Calculated properties

## C at the asymmetric 52.2° grain boundary (3 -4 0)/(2 -11 10) (Σ75) in bcc W, lowest arrangement found, 2.66 solute atoms per nm²
RPBE results
remark: not checked against measurements
segregation energy from its most stable site in bulk W (negative if bound) (mean per solute atom): -2.42 eV